Calculated properties

[r²SCAN] amorphous InZnO_x (In/Zn = 1/5), Zn atom (bonded to 3 O and 1 H; to 4 O without the defect; 1.89 Å from the defect) at an O vacancy holding one H (charge +1; as H on metal; the missing O was bonded to 4 Zn; nearest metals Zn at 1.9 Å, Zn at 1.9 Å, Zn at 2.1 Å, Zn at 2.6 Å and Zn at 3.2 Å) (remark: not checked against measurements; a learned potential made the glass; without the cell's charged background, about 0.2 eV higher per unit of positive charge; with the core hole its sign may differ): Zn 1s binding energy shift in the initial-state approximation, relative to the Zn mean in the pristine film = 1.05 eV, Zn 1s binding energy shift without final-state effects, relative to the same atom in the absence of the defect = 0.79 eV
[HSE06 on r2SCAN geometries] AlN (space group No. 186), Al-site Fe at an a+c mixed threading dislocation (TMD), Burgers vector 1/3⟨11-23⟩, line along [0001], glide plane (1-100), lowest core structure found, one defect per 10.0 Å of line (remark: not checked against measurements): bulk defect level (0/-1) above Ev = 3.36 eV
[r2SCAN+rVV10] α-quartz SiO2(10-10) with 7.6 vicinal silanols per nm², after adsorbing 1.5 HF per nm², 1.31 nm² cell: highest occupied energy level in the top half of the slab with respect to vacuum = -8.22 eV, CBM of the slab's upper half vs. vacuum = -1.54 eV
[r²SCAN] HfZrO4 (space group P-1), Be on Hf's site, an ordered alloy: number of unpaired electrons (q = +2) = 0.0, number of unpaired electrons (q = +1) = 1, number of unpaired electrons (q = 0) = 0.0, number of unpaired electrons (q = -1) = 1, number of unpaired electrons (q = -2) = 0.0